{"compound": "O vacancy near the interface of SiO2 on relaxed Si0.25Ge0.75(001)", "system": "z = 4.0 Å into a-SiO2 (z = 0 at interface 1), bonding neighbors: 2 Si", "method": "HISS", "remark": "one site in one model; not converged with the cell's size; the same calculation in HSE06 missed its lab check", "U_eff = E(q+1) + E(q−1) − 2E(q) at q = +1 [eV]": -1.97}